[non-SCC DFTB+LJ (tight binding)] MoS2, sheet, -0.5% biaxial strain in its plane: ΔE vs. the undeformed cell = 1.419 meV/atom, average in-plane stress σ2D (+ tensile, − compressive) = -1.358 N/m
[LDA] MoSeTe (space group P-6m2): cell volume per atom = 22.1 Å³/atom
[GGA-PBEsol] LuCaNa3Se4 (space group P-43m): E_f = -1.20 eV atom⁻¹
[SevenNet-l3i5 (machine-learned potential)] NbSr3LiO6 (space group R-3c): elastic tensor component C44 = 40.58 GPa, Poisson's ratio (Voigt–Reuss–Hill average) = 0.284, isotropic aggregate VP = 5.630 km/s, vt (polycrystal) = 3.092 km/s, Debye temperature from elastic wave velocities = 419.9 K